Simulation summary

clean β-Si3N4(0001) surface, C atom (in C5MoO5; bonded to O and Mo; one of 3 alike) of reacted Mo(CO)6 (split into C5MoO5 (on N and Si) and CO (on N and Si)), coverage 0.67 per nm²; r2SCAN+rVV10 (remark: the surface is metastable, as it has a lower form; other products may be lower); C-O bond distance 1.14 Å; C-Mo bond distance 1.97 Å; z coordinate relative to the highest non-hydrogen atom of the slab without adsorbate 2.1 Å
bare zinc-blende ZnS(110), C atom (bonded to O and 2 C; one of 2 alike) of intact adsorbed acetylacetone (enol), coverage 0.82 per nm²; r2SCAN+rVV10; C-O bond distance 1.27 Å; C-C bond length (min) 1.42 Å; largest bonded C–C distance 1.49 Å; z coordinate relative to the highest non-hydrogen atom of the slab without adsorbate 2.5 Å
cubic indium sesquioxide, carbon substituting for oxygen complexed with titanium substituting for indium (C_O–Ti_In), charge +2, C1 symmetry; RPBE at r2SCAN's lattice; length of the defect's C-O bond 1.388 Å
ordered Hf0.5Zr0.5O2 in Pc, carbon substituting for oxygen complexed with an oxygen vacancy (C_O–V_O), polar orthorhombic phase, Hf and Zr in alternate (001) planes, charge +3, at a 3-fold site of O, C1 symmetry; HSE06 at r2SCAN's lattice; length of the defect's C-O bond 1.393 Å
aminated monoclinic HfO2(001), with 3.8 bridging NH2 and 3.8 bridging OH per nm², C atom (bonded to O, and to Hf of the surface) of intact adsorbed CO, coverage 0.95 per nm²; r2SCAN+rVV10 (remark: the surface is metastable, as it has a lower form); C-O bond distance 1.13 Å; length of the C-Hf bond to the substrate 2.50 Å; z coordinate relative to the highest non-hydrogen atom of the slab without adsorbate 1.0 Å
bare (111)-oriented rhodium surface, C atom (bonded to O and Co, and to Rh of the surface; one of 4 alike) of intact adsorbed dicobalt hexacarbonyl tert-butylacetylene, coverage 1.01 per nm²; r2SCAN+rVV10 (remark: partly dissociated, with a bond stretched by over 18%; at best metastable, as a reacted form is lower); C-O bond distance 1.18 Å; C-Co bond distance 1.83 Å; length of the C-Rh bond to the substrate 2.01 Å; z coordinate relative to the highest non-hydrogen atom of the slab without adsorbate 2.1 Å